DD-PBE0 on HSE06 geometries gives a C dopant on an O site adjacent to a Ta dopant on a Hf site (CO–TaHf) in hafnium oxide (No. 29) (charge 0, spin 1/2, on the O site with 3 Hf at a mean 2.10 Å, about C1 symmetry, nucleus: C with 1 Ta at 1.96 Å and 2 Hf at 2.23 to 2.24 Å, part of the defect and with the most spin) (remark: this charge is never the stable one; the electron may be partly the host's own) an isotropic ¹³C hyperfine coupling constant of 32.0 MHz, a dipolar part of the ¹³C hyperfine interaction, (A∥ − A_iso)/2 of 53.5 MHz and a Voronoi atomic spin population ρ of 0.668 electrons. HSE06 hybrid DFT predicts that a substitutional Be dopant adjacent to a substitutional Be dopant (BeC–BeC) in carbon (No. 227) (charge +1, spin 1/2, about Cs symmetry, nucleus: C with 4 C at 1.51 to 1.56 Å, 1.51 Å from the atom with the most spin) has an isotropic ¹³C hyperfine coupling constant of -11.7 MHz, a dipolar part of the ¹³C hyperfine interaction, (A∥ − A_iso)/2 of 1.40 MHz, a Voronoi atomic spin population ρ of 0.000 electrons, a s-orbital spin population in the atom's PAW sphere of -0.002 electrons and a l = 1 component of the spin population in the atom's PAW sphere of -0.003 electrons. r2SCAN on HSE06 geometries gives a Cl dopant on a C site adjacent to a Ti dopant on a Si site (ClC–TiSi) in 4H-silicon carbide (4H polytype, charge +2, spin 1/2, on the quasi-cubic site of C and the quasi-cubic site of Si, about Cs symmetry, nucleus: C with 3 Si at 1.83 to 1.88 Å and 1 Ti at 1.96 Å, 1.96 Å from the atom with the most spin) (remark: in a test radical the isotropic part was over 25% off the all-electron value) an isotropic ¹³C hyperfine coupling constant of -10.1 MHz and a dipolar part of the ¹³C hyperfine interaction, (A∥ − A_iso)/2 of 0.49 MHz. r2SCAN on HSE06 geometries predicts that C on O's site next to N on O's site in HfZrO4 (Pc) (polar orthorhombic phase, Hf and Zr in alternate (001) planes, charge 0, spin 1/2, on the O site with 2 Hf and 2 Zr at a mean 2.19 Å and the O site with 2 Hf and 2 Zr at a mean 2.19 Å, about C1 symmetry, nucleus: C with 1 N at 1.43 Å, 2 Zr at 2.19 to 2.20 Å and 2 Hf at 2.38 to 2.60 Å, part of the defect and with the most spin) (remark: in a test radical the isotropic part was over 25% off the all-electron value) has an isotropic ¹³C hyperfine coupling constant of 87.9 MHz and a dipolar part of the ¹³C hyperfine interaction, (A∥ − A_iso)/2 of 52.2 MHz. HSE06 hybrid DFT gives a C dopant on a N site adjacent to a missing N atom (CN–VN) in boron nitride (No. 216) (charge +1, spin 1/2, about Cs symmetry, nucleus: C with 4 B at 1.49 to 1.62 Å, part of the defect, 4.1 Å from the atom with the most spin) an isotropic ¹³C hyperfine coupling constant of 0.76 MHz, a dipolar part of the ¹³C hyperfine interaction, (A∥ − A_iso)/2 of 4.45 MHz, a Voronoi atomic spin population ρ of 0.030 electrons, a s-orbital spin population in the atom's PAW sphere of 0.001 electrons and a l = 1 component of the spin population in the atom's PAW sphere of 0.020 electrons. HSE06 hybrid DFT gives a C dopant on an O site adjacent to a Mg dopant on an Al site (CO–MgAl) in α-alumina (No. 167) (charge -1, spin 1, about C1 symmetry, nucleus: C with 3 Al at 1.90 to 2.07 Å and 1 Mg at 2.20 Å, part of the defect and with the most spin) an isotropic ¹³C hyperfine coupling constant of 20.7 MHz, a dipolar part of the ¹³C hyperfine interaction, (A∥ − A_iso)/2 of -35.5 MHz, a Voronoi atomic spin population ρ of 1.476 electrons, a s-orbital spin population in the atom's PAW sphere of 0.033 electrons and a l = 1 component of the spin population in the atom's PAW sphere of 0.771 electrons.